Simulation summary

r²SCAN gives Ca$_2$Ge$_3$O$_8$ (C2/m) (calculated at 300 K) a 50% thermal conductivity accumulation frequency at 100 nm grain size of 95 1/cm and a 90% thermal conductivity accumulation frequency at 100 nm grain size of 300 1/cm.
HSE06 + SOC gives conduction electrons in lithium fluorosulfonate (LiSO$_3$F) (C2/m) a thermoelectric power at room temperature and a carrier density of 1e+18 cm⁻³ of -434 uV/K, a thermoelectric power at room temperature and a carrier density of 1e+19 cm⁻³ of -241 uV/K and a thermoelectric power at room temperature and a carrier density of 1e+20 cm⁻³ of -84 uV/K.
HSE06 + SOC gives conduction electrons in indium monosulfide (InS) (R$\bar{3}$m) a peak relaxation-time-normalized power factor at 600 K with S at least 100 μV K⁻¹ in absolute value of 4.7 ×10¹⁰ W/(m K² s) and a peak relaxation-time-normalized power factor at 900 K with S at least 100 μV K⁻¹ in absolute value of 10 ×10¹⁰ W/(m K² s).
r²SCAN predicts that Ca$_3$MoO$_6$ (P2$_1$/c) (calculated at 300 K) has a 50% thermal conductivity accumulation frequency at 100 nm grain size of 81 1/cm and a 90% thermal conductivity accumulation frequency at 100 nm grain size of 317 1/cm.
r²SCAN predicts that NH$_4$BAsO$_4$F (Cc) has a powder SHG coefficient of 1.18 pm/V, a largest nonlinear optical coefficient d with fundamental and second harmonic polarised in the same direction of 1.88 pm/V and a Miller's rule coefficient Δ of 0.334 pm/V.
r²SCAN gives CaY$_4$Si$_3$O$_{13}$ (P6$_3$) (calculated at 300 K) a third- to second-order force ratio F$_3$/F$_2$ in percent at classical thermal displacements of 14, a percentage contribution of four-phonon processes to the scattering of heat-carrying phonons of 20 and a tunnelling contribution as a percentage of thermal conductivity of 51.
r2SCAN+U predicts that FeBrO$_2$ (P2/c) (remark: has imaginary modes) has a wavenumber of the most imaginary phonon mode of -25 1/cm.
HSE06 predicts that Zn$_2$VO(PO$_4$)$_2$ (I4cm) has a high-frequency dielectric constant ε$_∞$ of 2.74, a refractive index of 1.66, an optical birefringence of 0.034, a reflectance in the transparent region below the gap of 0.061 and an electronic polarizability of 15.8 Å³ per formula unit.
r²SCAN gives K3AuSn4 (Pmmn) a highest lattice vibrational frequency of 182 1/cm, a mean vibrational frequency of 91 1/cm, a θ$_D$ (from mean phonon frequency) of 174 K, a widest gap in the phonon density of states of 26 1/cm, a vibrational zero-point energy of 16.9 meV atom⁻¹ and a gravimetric heat capacity at constant volume (298 K) of 0.248 J/g·K.
r2SCAN+rVV10 gives Sr$_3$In$_2$As$_4$ (C2/c) a F$_{vib}$(50 K) of 22 meV atom⁻¹, a F$_{vib}$(100 K) of 16 meV atom⁻¹, a F$_{vib}$(200 K) of -10 meV atom⁻¹, a F$_{vib}$(298 K) of -47 meV atom⁻¹, a F$_{vib}$(600 K) of -205 meV atom⁻¹ and a F$_{vib}$(1000 K) of -474 meV atom⁻¹.
r²SCAN gives Cu3TaSe3S (R3m) (remark: without LO-TO splitting) an ω$_{max}$(Γ) of 404 1/cm.
r2SCAN+rVV10 gives Zn$_2$GaCr$_3$Te$_8$ (R$\bar{3}$m) (calculated at 300 K) a frequency below which phonons contribute 50% of κ$_L$ of 31 1/cm and a frequency below which phonons contribute 90% of κ$_L$ of 78 1/cm.